First-principles data

| formula | space group | case | theory | result |
|---|---|---|---|---|
| chalcopyrite MgSiP2 | - | - | MVS | directional harmonic mean hole mass ⟨1/mh*⟩⁻¹ 0.393 m0; median ħω of optical transitions 5.380 eV |
| MgCuGaTe3 | Cm | using the MgCuInTe3 cell parameters | HSE06 hybrid DFT | calculated bandgap energy 1.05 eV |
| In2Se | P63/mmc | - | SCAN | mean density of states in a window of roughly ±0.2 eV centred on EF 0.304 states/eV per atom |
| CeAg3As2 | P-3m1 | - | SevenNet-0 (machine-learned potential) | c11 108.7 GPa; c12 73.56 GPa; c13 56.07 GPa; c33 85.41 GPa; c44 17.53 GPa |
| Hf3SSeTe4 | P3m1 | -1.6% isotropic strain within the (0001) plane | r2SCAN+D3(BJ) | a-axis length 3.807 angstrom; unit-cell parameter c 19.83 angstrom; mass per unit volume 7.719 g/cm3; average nearest-neighbor distance 2.743 angstrom; shortest Hf–neighbor distance in the first coordination shell 2.542 angstrom; longest center-to-vertex distance in the Hf coordination polyhedron 2.870 angstrom |
| V4CrNi3 | P4/mmm | - | DFT (PBEsol) | ΔEf -0.04 eV per atom |
| Ge4Zn2O4Br3Cl | P1 | - | HSE06 hybrid DFT | calculated bandgap energy 3.28 eV |
| AuAg2SnBi | P3m1 | using the AuIn2SnBi cell parameters | WC | mean density of states in a window of roughly ±0.2 eV centred on EF 0.533 states/eV per atom |